Calculated properties

Compound & Space group & System & Theory & Remark & Result \\
\hline
zinc-blende BeTe & - & +2.4% uniaxial deformation along [110] & GFN1-xTB (tight binding) & - & mean atomic volume 22 Å³ per atom \\
tetragonal MnFe$_{3}$Pt & I4mm & - & vdW-DF-C09 & doubtful: it includes the strain energy of another functional's geometry & E$_{f}$ 0.0 eV/atom \\